Calculated properties

At the PBEsol on HSE06 geometries level, Ga on C's site in C (Fd-3m) (charge +1, spin 1, about C3v symmetry, nucleus: C with 4 C at 1.53 to 1.54 Å, 3.73 Å from the atom with the most spin, mean of 6 alike) (remark: probably depends on the cell's size) shows an isotropic ¹³C hyperfine coupling constant of 0.83 MHz, a dipolar ¹³C hyperfine coupling constant T (A∥ = a<sub>iso</sub> + 2T) of 0.85 MHz and a Voronoi spin population of the atom of 0.012 electrons.

According to r2SCAN on HSE06 geometries, a copper-on-silicon substitution in 3C-SiC (3C polytype, charge -2, spin 1/2, about C1 symmetry, nucleus: C with 3 Si at 1.80 to 1.83 Å and 1 Cu at 2.03 Å, 2.03 Å from the atom with the most spin) (remark: in a test radical the isotropic part was over 25% off the all-electron value) has an isotropic ¹³C hyperfine coupling constant of 22.0 MHz and a dipolar ¹³C hyperfine coupling constant T (A∥ = a<sub>iso</sub> + 2T) of 9.48 MHz.